DFT results

compound	symmetry	system	method	remark	cell spin magnetic moment [Bohr magnetons]	maximum local spin moment [Bohr magnetons]
NaLuSSe	No. 109	neutral Na_Lu center, 32 atoms/cell	revTPSS	doubtful: the moment doesn't fit the electron count, so bands are partly filled on this k-mesh	0.891	0.096